Computed values

## In4AlS6 (Cc)
r²SCAN+rVV10 results
ΔHf: -0.74 eV/atom

## monoclinic UTl2NaSe4 (P2/m, no. 10)
r²SCAN+rVV10 results
average Na Bader charge: 0.85 e
average Tl Bader charge: 0.57 e
average U Bader charge: 1.97 e
average Se Bader charge: -0.99 e